Calculated properties

| Crystal | Symmetry | Case | Theory | Remark | Result |
|---|---|---|---|---|---|
| reaction Ir(CH2CHCH2)(CO)3(g) + 1/2 H2(g) → Ir(s) + CH3CHCH2(g) + 3 CO(g) | - | - | ωB97M-V with measured sublimation enthalpies | this method missed its lab check | enthalpy of reaction at 298 K 0.50 eV |
| m-HfO$_{2}$($\bar{1}$11) surface with mixed hydroxylation, 2.3 bridging and 2.3 terminal OH per nm² | - | reaction O-Hf(NMe2)3* + O3 → O-Hf(NMe2)2(NMeCH2-OOOH)* (oxidant's insertion; following O-H* + Hf(NMe2)4 → O-Hf(NMe2)3* + HNMe2; the grafted Hf is bonded to two O of the surface), 1.31 nm² surface cell | rev-vdW-DF2//r2SCAN+rVV10 | not checked against measurements; an electron probably moves on adsorption; its electronic state is in doubt; the surface has already gained unpaired spins | precursor-state adsorption energy before reaction (negative = bound) -1.37 eV |
| gaseous SiBr3I⁺ | - | doublet, cation of: tribromoiodosilane | ωB97X-D3(BJ) | - | vibrational zero-point energy 0.138 eV; minimum harmonic frequency ω$_{min}$ 67 cm⁻¹; largest harmonic wavenumber 584 cm⁻¹ |
| AuCu3-type ScIn$_{3}$ | Pm$\bar{3}$m, cubic | geometry optimized at the r²SCAN level | r2SCAN with spin–orbit coupling + Boltzmann transport with a constant mean free path | the same calculation in r2SCAN missed its lab check | weak-field ordinary Hall coefficient at 295 K -1.55 ×10⁻¹⁰ m³/C |
| amorphous oxide with a metal composition of In:Ga:Zn = 1:1:2 | - | O atom (bonded to 3 In and 1 Zn at 2.07 to 2.24 Å), pristine structure from quench run 5 | r2SCAN with semicore states | such values missed their lab check; a learned potential made the glass | nuclear quadrupole coupling constant C_Q of ¹⁷O -2.58 MHz |
| hydrogenated amorphous silicon carbonitride (SiCN:H) with 39% H (modelled as Si36N22C28H54) | - | reaction Si-N + CH3OH → Si-OCH3 + H-N of one molecule with one Si-N bond, at one 1.77 Å bond picked for a low transition state, with the attacked Si bonded to 2 N and 2 C, and the leaving N to 1 H and 2 Si at angles of 116° and 118° to the bond | PBE0-D3(BJ) on r2SCAN+rVV10 geometries | barely checked against measurements; the glass is a bond-switching model; probably about 0.2 eV too low, to judge by coupled cluster on molecules; the attacked bond doesn't fully break | transition state energy E$_{TS}$ (referenced to the free gas and pristine glass) 0.38 eV; reaction barrier measured from the molecule's most stable state beside the bond 0.94 eV |
| lithium- and vanadium-codoped wurtzite AlN, with 4.17% and 4.17% of cation sites occupied, respectively | - | zero stress, single Al$_{44}$Li$_{2}$V$_{2}$N$_{48}$ SQS, homogeneous polarization switching via the nonpolar h-BN-like phase | HSE06 on r2SCAN+rVV10 geometries | - | calculated bandgap energy (at the transition state) 1.48 eV |
| BuNH2 adsorbed on 4H-SiC(0001), with one OH on each top Si atom | - | adsorbed as the whole molecule, 1.02 per square nanometre | r2SCAN+rVV10 | an idealized termination | distortion energy of the surface on adsorption 0.41 eV; adsorbate distortion energy 0.04 eV; interaction energy of the deformed adsorbate and surface -1.20 eV; nonlocal correlation contribution to the adsorption energy (dispersion) -0.33 eV |
| C$_{2}$H$_{4}$ adsorption complex on Si$_{0.5}$Ge$_{0.5}$(100)-(2x1) at an chlorine coverage of one atom per dimer atom | - | adsorbed as the whole molecule, 0.82 per square nanometre | r2SCAN+rVV10 | not checked against measurements; one random arrangement of the alloy; at best metastable, as a reacted form is lower in r2SCAN+rVV10 | E$_{ad}$ (negative values indicate attraction to the surface) -0.17 eV |
| bare Mo(110) | - | reaction MoO2(acac)2 → MoO(acac)2* + O* (MoO2(acac)2 = bis(acetylacetonato)dioxomolybdenum) at a full inhibitor layer of acetylacetone (enol) (bound by Hacac → C5H7O2* + ½ H2; 3.3 per nm²), 1.54 nm² cell, gas at 10 Pa | transition-state theory on rev-vdW-DF2//r2SCAN+rVV10 | not checked against measurements; from a constrained structure, not a true saddle; the inhibitors move aside, over an unknown barrier; the product can fall back, so it assumes a further step that takes 1 s; the top may be a constrained point on the way into the layer; with estimated vibrations | log10(r$_{net}$ / s⁻¹) per site at 150 °C, competing reactions neglected -15.8; log10(r$_{net}$ / s⁻¹) per site at 250 °C, competing reactions neglected -16.4; log10(r$_{net}$ / s⁻¹) per site at 350 °C, competing reactions neglected -16.7 |
| solid Au(PF3)Cl | - | molecular crystal, space group Pnma, 4 formula units per primitive cell | rev-vdW-DF2 | this method missed its lab check on differences between like compounds | Δ_subE_ZPE -1.8 kJ/mol |
| Cl_ad on the (0001) face of Ru | - | 1.7 Cl/nm², most stable site | rev-vdW-DF2 | this method missed its lab check on pure metals | adsorption energy (Cl taken from gaseous HCl minus ½ H2, negative if exothermic) -1.69 eV |